Computed values

Formula, Space group, Case, Theory, Remark, Result
the reaction 2 NiCp(NO)(g) + 2 SiHCl3(g) + H2(g) → Ni2Si(s) + SiCl4(g) + 2 CpH(g) + 2 NO(g) + 2 HCl(g), -, -, ωB97M(2) with measured sublimation enthalpies and rev-vdW-DF2's formation energy of the solid, the same calculation in ωB97M-V missed its lab check, enthalpy change of the reaction at 298 K 2.36 eV
c-silicon, -, "C in an interstitial position next to H in an interstitial position, charge 0, spin 1/2, about C1 symmetry, nucleus: Si with 1 C at 1.89 Å and 3 Si at 2.32 to 2.43 Å, 3.15 Å from the atom with the most spin", DD-PBE0 on HSE06 geometries, the isotropic part lacks core polarization, ²⁹Si Fermi contact term -53.8 MHz; axial spin-dipolar term b of the ²⁹Si A-tensor (A∥ = a_iso + 2b) -1.48 MHz
rutile (titania), -, "Ti-site Cu, charge -2, spin 1/2, about C2h symmetry, nucleus: Ti with 6 O at 1.85 to 2.12 Å, 3.44 Å from the atom with the most spin, mean of 2 alike", HSE06, hardly checked against measurements for such a metal, "⁴⁷Ti Fermi contact term a_iso -0.80 MHz; titanium-47 axial hyperfine parameter b, defined by A∥ = a + 2b -0.28 MHz"
beta-silicon nitride, P6_3/m, "N-site O next to O in an interstitial position, ground-state structure at each charge state q", HSE06, not checked against measurements, relaxation volume in charge state 0 3.1 Å3
interstitial Ga atom in organosilicate glass (SiCOH) with a single methyl group per Si, -, Fermi energy at midgap, HSE06 on r²SCAN geometries, not checked against measurements; the glass is a bond-switching model, most stable charge state 1 e
α-cristobalite SiO2(101) with 4.9 single silanols per nm², -, "reaction O-SiCl3* + H2O → O-SiCl2(OH)* + HCl (co-reactant's ligand exchange; following O-H* + SiCl4 → O-SiCl3* + HCl; the grafted Si is bonded to one O of the surface), 1.63 nm² cell", transition-state theory on r²SCAN+rVV10, this method missed its lab check on barriers; a higher saddle may lie on the way, "log₁₀ of the first-order rate constant for reaction from the adsorbed state, in s⁻¹, at 300 °C 6.0; log₁₀ of the first-order rate constant for reaction from the adsorbed state, in s⁻¹, at 400 °C 6.7"
neutral H atom interacting with a neutral Y atom in vacuum, -, "collision treated classically, repulsive wall only, lowest state found, as a function of relative translational energy", scalar-relativistic Hartree-Fock, not checked against measurements, diffusion cross section at 100 eV 1.12 Å²; diffusion cross section at 300 eV 0.496 Å²; diffusion cross section at 1000 eV 0.161 Å²; diffusion cross section at 3000 eV 0.0507 Å²
BC* → B* + C* on NiSi2(111) (Si-terminated), -, -, harmonic transition-state theory on r²SCAN+rVV10//rev-vdW-DF2, the same calculation in rev-vdW-DF2 missed its lab check on barriers, log10(kf/s⁻¹) at 200 °C -13.4; log10(kf/s⁻¹) at 300 °C -8.8; log10(kf/s⁻¹) at 400 °C -5.6
H-terminated Si0.5Ge0.5(100)-(2×1) with one H per dimer atom, -, "reaction Si-H* + WF6 → Si-WF5* + HF (ligand exchange on a hydrogen-ended surface), A = 1.22 nm² per surface cell", r²SCAN+rVV10, not checked against measurements; one random arrangement of the alloy, "adsorption energy prior to reaction, negative for binding -0.35 eV; overall reaction energy, from separated reactants to separated products 1.02 eV; reaction energy ΔE, separated reactants → adsorbed products (before desorption) 0.80 eV; desorption energy of the gaseous product 0.22 eV"
"loss of one F atom from adsorbed SiH3F to the Mo(111) surface, leaving SiH3* and F*", -, -, RPBE//rev-vdW-DF2, it probably has a faster way to split; DFT didn't follow the whole path, forward activation barrier from the adsorbed reactant 0.16 eV; ETS relative to the gas-phase reactant -0.75 eV
cubic aluminium phosphide, -, "H in an interstitial position, +1 charge state, excluding phonon scattering by free carriers", HSE06 (partly with r²SCAN force constants) + T-matrix and Boltzmann transport, "the same calculation in r2SCAN missed its lab check on dopants that give free carriers; the defect's scattering is probably a little low; rough, as an atom is too loosely held to be harmonic", lattice thermal conductivity at room temperature for a defect concentration of 1 × 10¹⁷ cm⁻³ 105 W m-1 K-1; κ_lat(300 K) at a defect concentration of 1×10¹⁸ cm⁻³ 101 W m-1 K-1; lattice thermal conductivity at room temperature for a defect concentration of 1 × 10¹⁹ cm⁻³ 82.1 W m-1 K-1; lattice heat conductivity for 1 × 10²⁰ defects per cubic centimetre at room temperature 43.1 W m-1 K-1; phonon heat conductivity for 1 × 10²¹ defects per cubic centimeter at room temperature 13.2 W m-1 K-1
gaseous SiN⁺, -, "triplet, cation of: silicon mononitride", B2GP-PLYP-D3(BJ)//ωB97X-D3(BJ), "the singlet is spin-contaminated, so the true gap is probably about twice this", singlet energy relative to the triplet (without ZPE) 0.52 eV
Σ99 (771)[1-10] symmetric tilt grain boundary in diamond-cubic Ge, -, -, r²SCAN, not checked against measurements, work of separation of the perfect crystal along the grain boundary planes 2.46 J m⁻²
aqueous cleavage of the Ge-F bond of [GeF5-F]²⁻ by OH⁻, -, "1 M etchant, +3 explicit H2O, dissociative route", PBE0-D3(BJ)/SMD//B3LYP-D4, "this method missed its lab check; no saddle was found, so a constrained structure stands in for it; continuum solvation is poor at so high a charge", "Gibbs energy of the first transition state relative to the separated reactants (Ge-F breaks, 25 °C) 136.2 kJ/mol; G(TS2) − G(separated reactants) for the Ge–O bond-forming and H-transfer step at 25 °C 137.7 kJ/mol"
bare tungsten(110), -, "reaction [C5H4N]* + Ru(EtCp)2 → EtCp* + [C5H4N]Ru(EtCp)* (Ru(EtCp)2 = bis(ethylcyclopentadienyl)ruthenium) at a full inhibitor layer of pyridine (bound by pyridine → C5H4N* + ½ H2; 4.7 per nm²), 1.48 nm² slab cell, gas phase at 10 Pa", transition-state theory on rev-vdW-DF2//r²SCAN+rVV10, "not checked against measurements; from a constrained structure, not a true saddle; the final products' energy is unknown; with estimated vibrations", "log10(r_net / s⁻¹) per site at 150 °C, competing reactions neglected -63.3; log10(r_net / s⁻¹) per site at 250 °C, competing reactions neglected -51.5; log10(r_net / s⁻¹) per site at 350 °C, competing reactions neglected -43.5"
vapor-phase ligand metathesis of HfI4 with Si2H6 giving HfHI3 and SiH3SiH2I, -, -, transition-state theory with Eckart tunneling on PBE0-D3(BJ)//ωB97X-D3(BJ), not checked against measurements, log10(k∞/cm³ molecule⁻¹ s⁻¹) at 100 °C -25.8; log10(k∞/cm³ molecule⁻¹ s⁻¹) at 200 °C -23.4; log10(k∞/cm³ molecule⁻¹ s⁻¹) at 300 °C -21.8; log10(k∞/cm³ molecule⁻¹ s⁻¹) at 400 °C -20.7
Ru at an Ni site in a-Ni50Ta50, -, site average, r²SCAN, not checked against measurements; a learned potential made the glass; only 2 sites gave a value, E_f of the substitutional defect relative to bulk Ru and bulk Ni 0.08 eV
the gas-phase reaction Co2(CO)8 → 2 Co(CO)4, -, -, a collision-limit estimate on PBE0-D3(BJ), not checked against measurements; the dimer is a loose pair, upper bound on log10(k∞/s⁻¹) at 200 °C 11.7
Si-site-doped SiGe (F-43m) with 7.3×10²⁰ P atoms per cm³ (3.12% of that sublattice), -, "ordered alloy, neutral dopants in a periodic supercell, undoped r2SCAN lattice parameters, without SOC", r²SCAN, not checked against measurements, dopant-induced VB edge shift (host-core reference) -0.055 eV; unfolded weight at the valence band edge Ev 99 %; percentage contribution of phosphorus to the valence band maximum (VBM) 1.4 %; doping-induced conduction band edge shift (aligned at the host cores) -0.062 eV; Bloch character retained by the conduction band edge 96 %; fraction of the conduction band edge state on phosphorus 5.0 %
the reaction 3 Mo(C6H6)2(g) + 6 SiH2Cl2(g) → Mo3Si(s) + 6 C6H6(g) + SiCl4(g) + 4 SiCl2(g) + 6 H2(g), -, -, RPBE//rev-vdW-DF2, "this method missed its lab check, putting depositions too far uphill", "electronic reaction energy ΔEr -1.34 eV; reaction free energy ΔG(T = 200 °C, pi = 1 bar for each gas) -6.97 eV; reaction free energy ΔG(T = 300 °C, pi = 1 bar for each gas) -8.06 eV; reaction free energy ΔG(T = 400 °C, pi = 1 bar for each gas) -9.15 eV"
an isolated pair of neutral Na and Br atoms, -, "lowest electronic state found, relative to the separate atoms", scalar-relativistic CCSD(T), not checked against measurements, interaction energy at a separation of 0.2 Å 7404.7 eV; interaction energy at a separation of 0.25 Å 4671.6 eV; interaction energy at a separation of 0.3 Å 3063.1 eV; interaction energy at a separation of 0.35 Å 2080.2 eV; interaction energy at a separation of 0.4 Å 1461.7 eV; interaction energy at a separation of 0.45 Å 1061.9 eV
In-Zn-O in the amorphous phase (In:Zn at. ratio 1:5), -, "H atom (neighbours Zn at 1.61 Å (which has 3 O), Zn at 1.70 Å (3 O); nearest O at 2.33 and 2.42 Å) at interstitial H (charge -1; as H on metal; nearest metals Zn at 1.6 Å, Zn at 1.7 Å, Zn at 2.7 Å, Zn at 2.8 Å and In at 2.8 Å)", LAK on r²SCAN geometries, "such values missed their lab check, which had only other elements; a learned potential made the glass; usually not the lowest form at this charge", nuclear quadrupole coupling constant C_Q of ²H 0.052 MHz; quadrupole asymmetry parameter η 0.79
amorphous Al2O3 with 7.2 OH per nm², -, "reaction butanal → butanal* (bound by its C and its O), 1.11 nm² cell, gas at 10 Pa", transition-state theory on r²SCAN+rVV10, "this method missed its lab check on sticking probabilities; includes a surface proton's move; one patch of a glass that a learned potential made; the product can fall back, so it assumes a further step that takes 1 s; the product is barely a minimum; the slab has a lower form; with estimated vibrations", "log10(r_net / s⁻¹) per site at 150 °C, competing reactions neglected -9.0; log10(r_net / s⁻¹) per site at 250 °C, competing reactions neglected -10.0; log10(r_net / s⁻¹) per site at 350 °C, competing reactions neglected -10.8; log10(r_net / s⁻¹) per site at 450 °C, competing reactions neglected -11.4"
gaseous Hf(OC6H5)(CH3O)3, -, -, ωB97X-D3(BJ), -, magnitude of the dipole moment 1.90 D